* AlLiBr4 [Cmmm]: PBE+D3(BJ) volume per atom 24.5 Å³ per atom
* trigonal MnRu<sub>2</sub>CoGe<sub>2</sub> [P3m1, #156]: vdW-DF-cx total magnetic moment per atom 0.67 Bohr magnetons per atom